Computed values

Crystal; Case; Theory; Remark; Result
reaction acac* + HI* → Hacac* + I* on Rh(111); Hacac: acetylacetone (enol), acac: acetylacetonate; harmonic transition-state theory on rev-vdW-DF2; "this method missed its lab check on barriers; no saddle, as the path falls straight to the products"; "log10(kf/s⁻¹) at 200 °C, per site at unit coverages 13.0; log10(kf/s⁻¹) at 300 °C, per site at unit coverages 13.1; log10(kf/s⁻¹) at 400 °C, per site at unit coverages 12.9; log10 of the reverse rate constant in s⁻¹ at 300 °C, per site at unit coverages -1.0"
reaction SiF3-Si(SiH3)3 + OH⁻ (Si-Si cleavage, aqueous, Si cluster model); 3 added explicit waters, c(etchant) = 1 mol/L, along the associative path; ωB97M-V/SMD//B3LYP-D4; this method missed its lab check; "complexation free energy at 25 °C (reactant complex minus separated reactants) 40.6 kJ/mol; free energy of intermediate 1 (adduct) at 25 °C with respect to the separated reactants -75.9 kJ/mol; Gibbs free energy of TS2 (Si–Si bond cleavage) relative to the separated reactants at 25 °C -39.7 kJ/mol; G_rel of intermediate 2 after bond scission and attachment of a new group to the center (25 °C, reference: separated reactants) -49.8 kJ/mol; INT3 free energy at 25 °C referenced to infinitely separated reactants (after bond scission, with a new group on the reaction center) -36.2 kJ/mol; fourth transition-state free energy with respect to infinitely separated reactants (hydrogen transfer, 25 °C) -30.1 kJ/mol"
Si dangling bond (backed by three O) with added F near the interface of SiO2 on Si(001) (model 4); in the amorphous SiO2, 3.8 Å away from interface 1; r²SCAN; "one site in one model; shallow levels aren't counted; a lower structure may be missing"; equilibrium charge state for any Fermi level position in the Si gap 0.00 e
amorphous multicomponent oxide with In, Ga and Zn cations in a mole ratio of 1:3:6; "Zn atom (bonded to 6 O; to 4 O without the defect; 2.48 Å from the defect) at interstitial H (charge +1; as a hydroxyl; nearest metals Ga at 2.3 Å, Zn at 2.5 Å, In at 2.6 Å, In at 2.9 Å and Ga at 2.9 Å)"; LAK on r2SCAN geometries; "such values missed their lab check; a learned potential made the glass"; C_Q (e²qQ/h) of ⁶⁷Zn -27.6 MHz